DFT results

Task: estimate the r²SCAN result for Sr$_3$Sc$_3$Sb$_4$ (space group C2/m).
Answer: density 4.72 g/cm³, energy above competing phases 51 meV/atom, cohesive energy 3.85 eV/atom and states at Fermi level 0.17 per eV per atom

Task: estimate the r2SCAN+rVV10 result for C9S (space group C2/m).
Answer: density 2.24 g/cm³, energy above competing phases 139 meV/atom and cohesive energy 7.11 eV/atom

Q: What does r2SCAN+rVV10 give for CoIn$_2$Te$_4$ (space group P3m1)?
A: The density is 5.97 g/cm³, the energy above competing phases is 122 meV/atom and the cohesive energy is 3.12 eV/atom.

Q: What does r²SCAN give for LaSb (space group I4$_1$md)?
A: The density is 6.09 g/cm³, the cohesive energy is 4.52 eV/atom and the states at Fermi level is 0.031 per eV per atom.
In experiments on LaSb (Fm-3m), the cohesive energy is 913 kJ/mol (heats of formation).